Simulation summary

[PBEsol+SOC] cubic calcium fluoride, Ca-site Ti (Ti_Ca), 1-in-16 replacement: net magnetic moment of the simulation cell (spin only) = 2 μ_B, largest on-site spin moment = 1.671 μ_B, highest atom-resolved orbital moment m_L in absolute value = 0.039 μ_B
[TM] orthorhombic Zn2MnPN4 (space group Fmm2), P-site Sn (Sn_P), 1-in-4 replacement (remark: doubtful): net magnetic moment of the simulation cell (spin only) = 0.156 μ_B, largest on-site spin moment = 3.754 μ_B
[r2SCAN+D4] rhombohedral Ga2Al3BN6 (space group R3), neutral Al vacancy (V_Al), 48 atoms per supercell: net magnetic moment of the simulation cell (spin only) = 3 μ_B, largest on-site spin moment = 0.524 μ_B
[r2SCAN] beta-Y2Si2O7 (space group C2/m), Cr substituting for Si, 16.7% Cr: net magnetic moment of the simulation cell (spin only) = 2 μ_B, largest on-site spin moment = 1.588 μ_B
[v2-sregTM] tetragonal CuPN2 (space group I-42d), Cu-site Bi (Bi_Cu), 1-in-8 replacement: net magnetic moment of the simulation cell (spin only) = 0.056 μ_B, largest on-site spin moment = 0.019 μ_B
[TM] trigonal CsNaPH (space group P3m1), P-site Ge (Ge_P), 11.1% Ge substitution: net magnetic moment of the simulation cell (spin only) = 1 μ_B, largest on-site spin moment = 0.278 μ_B
[r2SCAN+rVV10] tetragonal Cd25Fe2S27 (cadmium iron sulfide) (space group I4mm), middle one of the dopant pairs (remark: doubtful: the moment doesn't fit the electron count, so bands are partly filled on this k-mesh): net magnetic moment of the simulation cell (spin only) = 8.304 μ_B, largest on-site spin moment = 3.581 μ_B
[r2SCAN+D3(BJ)] rhombohedral Y6MoO12 (yttrium molybdenum oxide) (space group R-3), Y-site Ti (Ti_Y), 1-in-12 replacement: net magnetic moment of the simulation cell (spin only) = 1 μ_B
[PBEsol] wolframite-type scandium niobate (space group P2/c), Nb-site Ga (Ga_Nb), 1-in-4 replacement: net magnetic moment of the simulation cell (spin only) = 1.999 μ_B, largest on-site spin moment = 0.401 μ_B
[r2SCAN+rVV10] Fe5Si3 (space group P63/mcm), In substituting for Fe (15-fold site), 1 in 20 (remark: doubtful): net magnetic moment of the simulation cell (spin only) = 33.36 μ_B
[r2SCAN+rVV10] tetragonal Rb2SrCaAs2 (rubidium strontium calcium arsenide) (space group P-4m2), neutral Ca vacancy (V_Ca), 24 atoms per supercell: net magnetic moment of the simulation cell (spin only) = 2 μ_B, largest on-site spin moment = 0.312 μ_B
[GAM] rhombohedral Sn3Ge2SiN8 (space group R3m), neutral Ge vacancy (V_Ge) (6-fold site), 56 atoms per supercell (remark: doubtful: the moment doesn't fit the electron count, so bands are partly filled on this k-mesh): net magnetic moment of the simulation cell (spin only) = 3.75 μ_B, largest on-site spin moment = 0.449 μ_B
[HSE06] tetragonal CuO (copper(II) oxide) (space group P42/mmc), Cu-site Cr (Cr_Cu), 1-in-16 replacement: net magnetic moment of the simulation cell (spin only) = 3 μ_B, largest on-site spin moment = 3.051 μ_B
[r2SCAN] L12 MnNi3, Ni-site As (As_Ni), 1-in-24 replacement (remark: doubtful): net magnetic moment of the simulation cell (spin only) = 44.01 μ_B
[HLE17] InAl2NP2 (space group I-4m2), neutral N vacancy, 30-atom cell: net magnetic moment of the simulation cell (spin only) = 0.996 μ_B, largest on-site spin moment = 0.048 μ_B
[HSE06] tetragonal Mg6VFeO8 (magnesium vanadium iron oxide) (space group P4/mmm), neutral antisite vanadium on the Mg sublattice (site 1 of 3), 32 atoms per supercell: net magnetic moment of the simulation cell (spin only) = 17 μ_B, largest on-site spin moment = 3.673 μ_B
[r2SCAN] hexagonal YGaO3 (space group P63cm), Ga-site Cd (Cd_Ga), 1-in-6 replacement: net magnetic moment of the simulation cell (spin only) = 1 μ_B, largest on-site spin moment = 0.190 μ_B
[PBEsol] orthorhombic EuH2C2O6 (space group Amm2), C-site Si (Si_C) (site 1 of 3), 1-in-8 replacement: net magnetic moment of the simulation cell (spin only) = 24 μ_B, largest on-site spin moment = 6.123 μ_B
[PBEsol+U] monoclinic CuSeO4 (copper(II) selenate) (space group C2/c), Se-site Ta (Ta_Se), 1-in-6 replacement (remark: doubtful: the moment doesn't fit the electron count, so bands are partly filled on this k-mesh): net magnetic moment of the simulation cell (spin only) = 3.473 μ_B, largest on-site spin moment = 0.622 μ_B
[PBEsol] cubic BaSnF6 (barium hexafluorostannate) (space group Fm-3m), neutral Ba vacancy (V_Ba), 32 atoms per supercell: net magnetic moment of the simulation cell (spin only) = 2 μ_B, largest on-site spin moment = 0.229 μ_B
[LAK] Si2CN4 (space group Aea2), Ir substituting for Si, 25% Ir: net magnetic moment of the simulation cell (spin only) = 1 μ_B, largest on-site spin moment = 0.565 μ_B
[rev-vdW-DF2] Ga5AlP4Sb2 (space group Pmm2), Ge substituting for P (next to 4 Ga), 1 in 8 (remark: doubtful): net magnetic moment of the simulation cell (spin only) = 0.116 μ_B, largest on-site spin moment = 0.017 μ_B
[LDA] Mg3Cd3S4Te2 (space group P3m1), Bi substituting for Te (next to 1 Cd and 3 Mg), 1 in 8 (remark: doubtful: the moment doesn't fit the electron count, so bands are partly filled on this k-mesh): net magnetic moment of the simulation cell (spin only) = 0.651 μ_B, largest on-site spin moment = 0.195 μ_B
[r2SCAN] hexagonal CeIrAlH2 (cerium iridium aluminum hydride) (space group P63/mmc), neutral antisite Ce on the Al sublattice (Ce_Al), 30 atoms per supercell (remark: doubtful): net magnetic moment of the simulation cell (spin only) = 8.024 μ_B